Task: estimate the HISS result for Al on Si's site near the interface of SiO2 on Si0.75Ge0.25(001) strained to Si (1.3 Å deep in the a-SiO2 layer measured from interface 1, bonded to 4 O) (remark: one site in one model; shallow levels aren't counted).
Answer: thermodynamically stable charge state for all Fermi levels in the Si0.75Ge0.25 gap -1 e